Within r2SCAN meta-GGA, the (21-31) facet of AcRh6Sn4 [P-6m2, hexagonal] is found to have a surface energy of 1.48 J/m².

The (10-1) facet of ZrTaO4 [P21/c, monoclinic] was studied in r2SCAN meta-GGA, where its surface energy equals 1.02 J/m².

Within r2SCAN meta-GGA, the (100) facet of BiReO4 [Cmcm, orthorhombic] is found to have a surface energy of 1.07 J/m².

Within r2SCAN meta-GGA, the (110) surface of ZnBeSi2N4 [I-4] is found to have a surface energy of 2.43 J/m².

The (101) facet of Y2Si3O3N4 [P-421m, tetragonal] was studied in r2SCAN meta-GGA, where its surface energy equals 1.72 J/m².

The (101) surface of Mn3Al2B2 [Cmmm] was studied in r2SCAN meta-GGA, where its surface energy equals 1.85 J/m².

The (31-2) facet of ZnNi4O5 [C2/m, monoclinic] was studied in r2SCAN meta-GGA, where its surface energy equals 1.06 J/m².

The (105) facet of ZrVO4 [I41/a, tetragonal] was studied in r2SCAN meta-GGA, where its surface energy equals 1.22 J/m².

Within r2SCAN meta-GGA, the (01-11) surface of Pd4Cu3Al2 [P-3m1] is found to have a surface energy of 1.75 J/m².

Within r2SCAN meta-GGA, the (311) facet of TaNb12In3 [Fm-3, cubic] is found to have a surface energy of 2.20 J/m².

The (201) facet of HfMn3Pd12 [P4/mmm, tetragonal] was studied in r2SCAN meta-GGA, where its surface energy equals 1.82 J/m².

Within r2SCAN meta-GGA, the (112) facet of Ru2Ge3 [P-4c2, tetragonal] is found to have a surface energy of 1.77 J/m².

The (10-12) facet of CaAs2O6 [P-31m, trigonal] was studied in r2SCAN meta-GGA, where its surface energy equals 0.95 J/m².

Within DFT-LDA, the (100) facet of Y4Mg3Ir2 [P2/m, monoclinic] is found to have a surface energy of 0.91 J/m².

The (0001) facet of Bi4InTe7 [P-3m1, trigonal] was studied in r2SCAN+rVV10, where its surface energy equals 0.16 J/m².

Within r2SCAN+rVV10, the (110) surface of La2SnO5 [C2/c] (remark: perhaps lowered by a distortion) is found to have a surface energy of 0.91 J/m².

Within r2SCAN meta-GGA, the (010) facet of C6Te2F12 [P21/c, monoclinic] is found to have a surface energy of 0.03 J/m².

The (110) surface of ZnAl2GeN4 [Pmn21] was studied in r2SCAN+rVV10, where its surface energy equals 2.25 J/m².

The (100) facet of CaRhAl [Pbcm, orthorhombic] was studied in r2SCAN meta-GGA, where its surface energy equals 0.76 J/m².

Within r2SCAN meta-GGA, the (100) facet of Ti6Al2C [Fm-3m, cubic] is found to have a surface energy of 1.93 J/m².

The (010) facet of CsTlTe5 [Cmcm, orthorhombic] was studied in r2SCAN+rVV10, where its surface energy equals 0.21 J/m².

The (021) surface of V3C [Cmcm] was studied in r2SCAN meta-GGA, where its surface energy equals 2.81 J/m².

The (110) facet of CuHg2AlTe4 [Pmn21, orthorhombic] was studied in r2SCAN+rVV10, where its surface energy equals 0.27 J/m².

The (10-12) surface of Hf2TaB6 [P6/mmm] was studied in r2SCAN meta-GGA, where its surface energy equals 3.01 J/m².